Task: estimate the r2SCAN+rVV10 result for the reaction Hf(NMe2)4 → C8H23HfN4* + H* (by C-H scission; Hf(NMe2)4 = tetrakis(dimethylamido)hafnium) at a full inhibitor layer of tris(dimethylamino)(methyl)silane (bound by SiMe(NMe2)3 → SiC5H15N2* + C2H6N*; 1.3 per nm²), less one molecule per cell, on clean tungsten (110) surface (1.48 nm² of surface per supercell).
Answer: Bader net atomic charge of the reacting W at the saddle point 0.21 e, Bader net atomic charge of the reacting C at the saddle point 0.11 e and Bader net atomic charge of the reacting H at the saddle point -0.15 e